formula	space group	theory	remark	result
Zr2InZn	P4/mmm	SG4	-	density of states within about 0.2 eV of the Fermi level 0.861 states/eV per atom; mean Fermi velocity 2.876 10⁵ m/s
Mg3MnFe2Pt6	Cmmm	r2SCAN+rVV10	not the ground state	formation energy -0.6 eV/atom
ordered InAs0.4Sb0.6	I-4m2	PET-OMAD-S (machine-learned potential)	-	volume 32 Å³/atom
ordered Zn0.25Cd0.75S	P-43m	r²SCAN	-	mean lattice thermal conductivity at 300 K 11.03 W/(m K); mean lattice thermal conductivity at 300 K with a single isotope of each element 11.68 W/(m K)